First-principles data

r2SCAN meta-GGA predicts that HfFeNi4 (110) (space group F-43m) has an E_surf of 2.37 J/m2.

r2SCAN+U predicts that the (210) surface of DyCrWO6 (space group Pna21) has an E_surf of 1.42 J/m2.

r2SCAN meta-GGA predicts that VWFe6 (10-11) (space group P-6m2) has an E_surf of 2.56 J/m2.

r2SCAN meta-GGA gives V3CoNi2Si3 (121) (space group Pnma) an E_surf of 2.41 J/m2.

r2SCAN meta-GGA predicts that Co2BeGe (10-10) (space group P-6m2) has an E_surf of 1.02 J/m2.

r2SCAN meta-GGA predicts that Mn2CrTeS2 (011) (space group Ibam) has an E_surf of 0.37 J/m2.

r2SCAN meta-GGA gives MgScZrN3 (01-15) (space group R3m) (remark: may be polar) an E_surf of 1.45 J/m2.

r2SCAN meta-GGA predicts that Zr3O (11-21) (space group P6222) has an E_surf of 1.92 J/m2.

r2SCAN meta-GGA predicts that Ta4C3 (01-18) (space group R-3m) has an E_surf of 2.68 J/m2.

r2SCAN meta-GGA predicts that the (131) surface of CoPd5Si3 (space group Amm2) has an E_surf of 1.49 J/m2.

r2SCAN meta-GGA predicts that the (010) surface of PdTiO4 (space group Pmn21) has an E_surf of 1.02 J/m2.

r2SCAN meta-GGA predicts that AgPbSnSbTe4 (100) (space group Pmmm) has an E_surf of 0.24 J/m2.

r2SCAN meta-GGA predicts that the (111) surface of Zr5Os3C (space group P4/mmm) has an E_surf of 2.23 J/m2.

r2SCAN+rVV10 gives the (110) surface of rock-salt SnS (space group Fm-3m) an E_surf of 0.30 J/m2.

r2SCAN meta-GGA predicts that Sr2Tc3O8 (001) (space group Cmmm) has an E_surf of 1.31 J/m2.

r2SCAN meta-GGA predicts that the (001) surface of ThMn4Al8 (space group I4/mmm) has an E_surf of 1.66 J/m2.

r2SCAN+U predicts that Cd2MnO4 (111) (space group Pbam) has an E_surf of 1.03 J/m2.

r2SCAN meta-GGA gives the (11-21) surface of hexagonal CsMgCl3 (space group P63/mmc) an E_surf of 0.24 J/m2.

r2SCAN meta-GGA predicts that MgReO3 (213) (space group P-1) has an E_surf of 1.40 J/m2.

r2SCAN meta-GGA gives MoSi (110) (space group P4/nmm) an E_surf of 2.21 J/m2.

r2SCAN meta-GGA predicts that Li2Mn2GaTe5 (100) (space group P1) has an E_surf of 0.34 J/m2.

r2SCAN meta-GGA gives the (123) surface of Zn2BeWN4 (space group I-4) (remark: may be polar) an E_surf of 1.76 J/m2.

r2SCAN meta-GGA gives NaMnP (0001) (space group R-3m) an E_surf of 0.21 J/m2.

r2SCAN meta-GGA predicts that ScNb3B8 (0001) (space group P6/mmm) has an E_surf of 3.43 J/m2.

r2SCAN meta-GGA predicts that VBO4 (101) (space group C2221) has an E_surf of 0.32 J/m2.

r2SCAN+rVV10 predicts that the (10-11) surface of NiAs-type MgTe (space group P63/mmc) (remark: perhaps lowered by a distortion) has an E_surf of 0.07 J/m2.

r2SCAN meta-GGA predicts that the (111) surface of Co6NiPt (space group Fm-3m) has an E_surf of 2.13 J/m2.

r2SCAN meta-GGA gives Ti2ON2 (011) (space group Iba2) an E_surf of 1.47 J/m2.

r2SCAN meta-GGA predicts that the (100) surface of WMn5Al2 (space group P4/mmm) has an E_surf of 2.04 J/m2.

r2SCAN meta-GGA gives Sc2Mn3Ni (10-17) (space group R-3m) an E_surf of 1.81 J/m2.

r2SCAN+rVV10 gives WO3 (11-20) (space group R3c) an E_surf of 1.29 J/m2.

r2SCAN meta-GGA gives BaSm2MnHPO2F2 (0001) (space group R3m) (remark: may be polar) an E_surf of 1.68 J/m2.